Computed values

Crystal	Method	Energy relative to the starting structure [eV]
Si(001) slab with 1 fewer Si and an additional 1 Ge, 4 O and 1 H (config. 996475)	PBEsol	-1.20